formula & symmetry & system & method & median MFP of heat-carrying phonons [nm] & median group velocity v$_g$ of the heat carriers [km s⁻¹] & median phonon lifetime (heat-carrying modes) [ps] \\
\hline
TiPdF$_6$ & R-3 & at 300 K & DFT-r2SCAN & 22 & 2.9 & 7.4 \\
Nb$_6$MnK$_2$Cl$_{18}$ & R-3 & at 300 K & r2SCAN+U & 20 & 2.0 & 7.3 \\